DFT results

Within PBEsol, Mg2MnGaN4 [Pmn21] (remark: without LO-TO splitting) is found to have a highest optical phonon frequency at Γ of 768 cm⁻¹. Within PBEsol+DMFT, TiVFeCo [F-43m] is found to have a largest screened d-shell local moment in the paramagnetic phase of 0.710 μB and a largest instantaneous d-shell magnetic moment of 1.964 μB. Al4Te4BrClI2 [P1] was studied in LDA, where its calculated band-gap energy equals 1.75 eV. Within GW (G0W0 from r²SCAN), CaPb2Br6 [C2/m] is found to have a calculated minimum direct band gap of 4.729 eV. Within r2SCAN, a neutral P interstitial in Ga3P2As [C2/m] (36-atom cell, from the pure elements) is found to have an E_form of 3.12 eV. Within r2SCAN, a 2D form of MnPt2Se6 is found to have a conduction band minimum below the vacuum level of 4.88 eV. Within r2SCAN, the (010) facet of ScInAlN3 [C2/c] (4.7 Å slab) is found to have a calculated band-gap energy of 0.00 eV. Within WC, ordered MgSe0.8Te0.2 [I-4m2] is found to have a CBM effective mass of 0.19 m0.